DFT results

| formula | symmetry | system | functional | remark | E$_{surf}$ [J/m²] |
|---|---|---|---|---|---|
| palladium(II) selenide(10$\bar{1}$0) surface | P6$_3$/mmc | d$_{slab}$ = 9.9 Å | DFT (LDA) | doubtful: it includes the strain energy of another functional's geometry | 0.7 |